Computed values

Compound  System  Functional  Remark  Nearest-neighbour distance d_NN of Ni (neighbour: B), charge +2 [Å]  Nearest-neighbour distance d_NN of Ni (neighbour: N), charge 0 [Å]  Nearest-neighbour distance d_NN of Ni (neighbour: N), charge -2 [Å]
c-boron nitride  Niᵢ center  DD-RSH-CAM  this charge state isn't settled  1.80  1.69  1.68